Simulation summary

r²SCAN gives a (0 1 0)-oriented orthorhombic FeCo3 surface [Immm] a workfunction of 4.9 eV.
r2SCAN+rVV10 predicts that tetragonal CsInO2 [I-42d] has a K0 of 52 GPa.